Fe3V2W(PO4)6 in R3 was studied in r²SCAN+U, where its magnitude of the Fe spin magnetic moment with spin-orbit coupling equals 4.00 μB, its magnitude of the V spin magnetic moment with spin-orbit coupling equals 2.26 μB, its magnitude of the W spin magnetic moment with spin-orbit coupling equals 0.41 μB and its net spin magnetisation including spin-orbit coupling equals 4.05 μB per formula unit. Within r²SCAN+U, Cs4BaNp3O12 in Im-3m is found to have a magnitude of the Np spin magnetic moment with spin-orbit coupling of 0.89 μB. Rb3OsBr2F6 in P-3m1 was studied in r2SCAN, where its magnitude of the Os spin magnetic moment with spin-orbit coupling equals 1.37 μB. Fe2TiSn in P4/mmm was studied in r2SCAN, where its magnitude of the Fe spin magnetic moment with spin-orbit coupling equals 2.76 μB, its magnitude of the Ti spin magnetic moment with spin-orbit coupling equals 0.82 μB and its net spin magnetisation including spin-orbit coupling equals 4.24 μB per formula unit.